{"compound": "Na2BrCl", "space_group": "Cmmm", "method": "r²SCAN", "remark": "doubtful: the cell and its end members may not have kept one structure", "mixing energy relative to NaBr and NaCl in the P42/mnm structure [meV atom⁻¹]": 1.151}